First-principles data

We ran DD-PBE0 on HSE06 geometries on a Mo-on-Zr substitution in baddeleyite (zirconia) (charge -1, spin 3/2, about C1 symmetry, nucleus: Zr with 7 O at 2.06 to 2.27 Å, 3.18 Å from the atom with the most spin) (remark: not checked against measurements) and found that its quadrupolar coupling constant of ⁹¹Zr is -21.9 MHz.